* pristine (1̄11) facet of m-ZrO₂, O atom (bonded to C, and to Zr of the surface; O-C 1.29 Å, O-surface Zr 2.16 Å) of intact adsorbed CoCp(CO)2, areal coverage of 0.75 per square nanometer: r2SCAN ΔSCF on r2SCAN+rVV10 geometries (remark: not checked against measurements; less sure, as electrons probably drifted into a level that the hole pulls down) core-level O 1s binding-energy shift (relative to O bonded to C in gaseous CoCp(CO)2) -3.01 eV, final-state (screening) part of the O 1s shift (relative to O bonded to C in gaseous CoCp(CO)2) -1.50 eV
* gaseous Hf(OiPr)4, name: tetraisopropoxohafnium: G0W0@ωB97X-D3(BJ)//ωB97X-D3(BJ) (remark: not checked against measurements) negative of the energy of occupied level 1 relative to vacuum, counted from the highest, degenerate levels grouped 9.7 eV, negative of the energy of occupied level 2 relative to vacuum, counted from the highest, degenerate levels grouped 10.2 eV, negative of the energy of occupied level 3 relative to vacuum, counted from the highest, degenerate levels grouped 10.4 eV, negative of the energy of occupied level 4 relative to vacuum, counted from the highest, degenerate levels grouped 10.7 eV, negative of the energy of occupied level 5 relative to vacuum, counted from the highest, degenerate levels grouped 12.6 eV, negative of the energy of occupied level 6 relative to vacuum, counted from the highest, degenerate levels grouped 12.8 eV
* quartz (silicon(IV) oxide) [P3₂21], C dopant on an O site neighboring interstitial Li, total spin moment of 1 μB in the +2 charge state and 2 μB in the +1 charge state, with a metastable structure in the +1 charge state: r2SCAN meta-GGA (remark: one charge is never the lowest (negative U); the pair isn't bound at some charges; one vibration describes it poorly; such barriers missed their lab check, and real ones can be far lower) hole capture barrier E_b (classical, CCD, initial charge state q = +1) 0.55 eV
* Ta₂AlC [P6₃/mmc], vacancy-assisted Cd migration, substitutional on the Al site, paired with V_Al: RPBE on r2SCAN geometries (remark: not checked against measurements) E_b(solute–vacancy), with E_b > 0 for attraction -0.02 eV
* amorphous Ga-Zn oxide (Ga:Zn = 1:5), O atom (bonded to 1 Ga and 2 Zn; 2.68 Å from the defect) at interstitial H (charge -1; as a hydroxyl; nearest metals Zn at 2.4 Å, Zn at 2.4 Å, Zn at 2.5 Å, Ga at 2.6 Å and Zn at 2.8 Å): r2SCAN meta-GGA (remark: such values missed their lab check; a learned potential made the glass; metals trap two of the electrons, and in HSE06 such forms are almost never as stable as charge +1) C_Q (e²qQ/h) of ¹⁷O 4.17 MHz, η (EFG) 0.03
* the reaction PH2* → PH* + H* on Al/Cu-terminated η2-CuAl(001) (axes b < c < a): rev-vdW-DF2 (remark: this method missed its lab check) forward barrier E_a,fwd, referenced to the adsorbed reactant 0.93 eV
* amorphous In-Ga-Zn oxide (In:Ga:Zn = 2:1:3), O atom (bonded to 1 Ga and 3 Zn; 3.48 Å from the defect) at interstitial H (charge -1; as a hydroxyl; nearest metals Zn at 2.5 Å, Zn at 2.5 Å, In at 2.7 Å, Ga at 2.7 Å and Zn at 3.2 Å): r2SCAN meta-GGA (remark: not checked against measurements; a learned potential made the glass; it may ionize in a larger cell; metals trap two of the electrons, and in HSE06 such forms are almost never as stable as charge +1; without the cell's charged background, about 0.2 eV higher per unit of positive charge; with the core hole its sign may differ) initial-state O 1s core-level binding energy shift relative to the O average in the defect-free film -0.22 eV, O 1s binding energy shift in the initial-state approximation, relative to the same atom without the defect -0.10 eV
* Ca-doped wurtzite ZnS with Ca on 25% of cation sites, no applied stress, one quasirandom Zn₃₆Ca₁₂S₄₈ supercell, single-domain homogeneous reversal by way of the h-BN-type structure: DFT-LDA (remark: not checked against measurements) switching barrier E_b 197.7 meV per formula unit, energy of the switched state relative to the initial state, with the dopant sites unchanged 7.6 meV per formula unit, P_s along c (ΔP/2) 55.9 μC cm⁻²